Relaxed structures from a DFT study of V at the coincidence interface of Cu(111) with N-terminated TiN(111)

They can include metastable forms and reference structures, such as a clean host or a free molecule. Learned potentials proposed many of the starting structures, and made any amorphous part.

A slab (Cu83N36Ti27V, net moment 1 μB), relaxed in r2SCAN with the first 30 atoms held:
147
Lattice="7.5849 4.3791 0 -7.5849 4.3791 0 0 0 34.14" pbc="T T F"
Ti -0.851 1.46 12.562
Ti -3.37 2.925 12.562
Ti 1.687 2.925 12.562
Ti -5.908 4.39 12.562
Ti -0.851 4.39 12.562
Ti 4.206 4.39 12.562
Ti -3.38 5.839 12.562
Ti 1.677 5.839 12.562
Ti -0.842 7.304 12.562
N -5.062 2.925 13.506
N -0.005 2.925 13.506
N 5.052 2.925 13.506
N -0.005 0.006 13.638
N -2.534 1.465 13.649
N 2.523 1.465 13.649
N -2.534 4.385 13.638
N 2.523 4.385 13.638
N -0.005 5.844 13.649
Cu -1.256 0.756 15.253
Cu -2.558 2.927 15.253
Cu 2.499 2.927 15.253
Cu -6.316 5.093 15.253
Cu -3.784 5.134 15.253
Cu -1.259 5.093 15.253
Cu 1.273 5.135 15.253
Cu 3.798 5.093 15.253
Cu -0.029 7.306 15.253
Cu -5.062 2.925 15.401
Cu -0.005 2.925 15.401
Cu 5.052 2.925 15.401
V 1.682 2.925 5.514
N 2.469 1.561 6.375
N 0.106 2.925 6.376
N 2.469 4.289 6.375
N 0.012 0.034 6.528
N -2.538 1.474 6.471
N -5.051 2.925 6.472
N 5.019 2.925 6.528
N -2.538 4.376 6.471
N 0.012 5.816 6.528
Ti -1.695 2.925 7.314
Ti -4.215 4.379 7.316
Ti 5.892 4.39 7.324
Ti -1.693 5.839 7.324
Ti 3.37 5.849 7.316
Ti 0.845 7.304 7.325
Ti 0.792 1.385 7.549
Ti 0.792 4.465 7.549
Ti 3.459 2.925 7.551
N -0.857 1.477 8.79
N -3.374 2.925 8.75
N -5.889 4.384 8.791
N -0.857 4.373 8.79
N 4.203 4.4 8.79
N -3.382 5.83 8.79
N 1.696 5.845 8.79
N -0.847 7.305 8.827
N 1.682 2.925 8.852
Ti 2.518 1.475 10.044
Ti 0.008 2.925 10.042
Ti 5.061 2.925 10.014
Ti -2.522 4.403 9.97
Ti 2.517 4.375 10.044
Ti 7.576 4.376 10.014
Ti 5.063 5.826 9.969
Ti -0.009 5.853 10.015
Ti 2.502 7.304 9.972
N 0.835 1.46 11.247
N -1.699 2.924 11.224
N 3.371 2.925 11.247
N -4.213 4.377 11.225
N 0.835 4.389 11.247
N 5.891 4.391 11.246
N -1.693 5.838 11.246
N 3.372 5.852 11.224
N 0.845 7.304 11.246
Cu -0.006 0.005 17.307
Cu -2.533 4.384 17.306
Cu 2.522 4.384 17.307
Cu -1.283 2.194 17.352
Cu 1.264 2.184 17.354
Cu 3.775 2.195 17.354
Cu -5.055 4.395 17.353
Cu 0.002 4.394 17.353
Cu 5.058 4.394 17.354
Cu -1.264 6.562 17.353
Cu 1.246 6.574 17.352
Cu 3.792 6.563 17.353
Cu -2.536 1.465 19.422
Cu -0.008 1.46 19.407
Cu 2.522 1.465 19.425
Cu -6.33 3.658 19.407
Cu -3.793 3.657 19.407
Cu -1.272 3.656 19.406
Cu 1.264 3.655 19.41
Cu 3.782 3.657 19.41
Cu 6.319 3.654 19.406
Cu -2.535 5.839 19.408
Cu -0.004 5.844 19.422
Cu 2.521 5.839 19.408
Cu -1.271 0.733 21.475
Cu 1.258 0.737 21.48
Cu -5.06 2.928 21.466
Cu -2.532 2.925 21.476
Cu -0.003 2.923 21.472
Cu 2.524 2.925 21.486
Cu 5.051 2.924 21.472
Cu -3.795 5.115 21.481
Cu -1.266 5.112 21.475
Cu 1.263 5.114 21.481
Cu 3.786 5.114 21.481
Cu -0.004 7.305 21.476
Cu -0.007 0.007 23.538
Cu -3.799 2.199 23.537
Cu -1.267 2.192 23.536
Cu -5.06 4.393 23.541
Cu -2.528 4.386 23.539
Cu 0.004 4.38 23.541
Cu 5.047 4.381 23.541
Cu -1.267 6.571 23.537
Cu 1.265 6.577 23.537
Cu 1.263 2.197 23.551
Cu 3.788 2.197 23.552
Cu 2.525 4.383 23.553
Cu -2.531 1.463 25.586
Cu 0.007 1.471 25.598
Cu 2.527 1.49 25.637
Cu 1.283 3.644 25.638
Cu 3.77 3.644 25.636
Cu -6.321 3.658 25.588
Cu -3.798 3.657 25.588
Cu -1.263 3.656 25.588
Cu 6.315 3.656 25.587
Cu -2.539 5.849 25.598
Cu -0.002 5.842 25.587
Cu 2.526 5.835 25.598
Cu -1.271 0.733 27.634
Cu -5.06 2.927 27.637
Cu -2.532 2.924 27.642
Cu -0.027 2.923 27.608
Cu -6.338 5.094 27.608
Cu -3.783 5.094 27.61
Cu -1.266 5.112 27.637
Cu 1.25 5.136 27.61
Cu 3.799 5.135 27.607
Cu -2.509 7.302 27.608
Cu -0.004 7.303 27.642
